r2SCAN+rVV10+SOC gives ordered Ba$_{0.25}$Ca$_{0.75}$Sn$_2$ [#155] a volume of 33 A^3/atom.